Calculated properties

DLPNO-CCSD(T)/CBS//B3LYP-D4 plus ωB97M-V/SMD solvation with no outer waters predicts that the aqueous half-reaction [TeOF4(OH)]⁻ + 2 H⁺ + 2 e⁻ ⇌ [TeF4(OH)]⁻ + H2O (remark: the same calculation in ωB97M-V/SMD missed its lab check; the method's mean absolute error on like measurements is 0.29 V) has a standard reduction potential vs SHE of 1.17 V.
PBEsol gives Ru on Zr's site at the prismatic ⟨a⟩ edge dislocation in Zr (space group P63/mmc) (Burgers vector 1/3⟨11-20⟩, line along [0001], glide plane (1-100), one defect per 10.2 Å of line) a distance from Ru to its nearest atom (in the bulk) of 2.66 Å and a Löwdin charge of Ru (in the bulk) of 0.07 e.